Calculations on Hf2N2Zr (space group P2/m) with PW91 (remark: doubtful: it includes the strain energy of another functional's geometry) yield a formation energy of -1.48 eV per atom.
Calculations on Li12Cl9I2Br (space group C2/m) with PBE+D3(BJ) yield a volume of 17.9 Å³ per atom.